monoclinic Na2HgCd2Te4 (C2/c, #15) by r2SCAN meta-GGA => formation energy from the elements -0.65 eV/atom
trigonal CdP2O6N2H6 (P-3, #147) by r2SCAN+D4 => atomic volume 9.4 Å³ per atom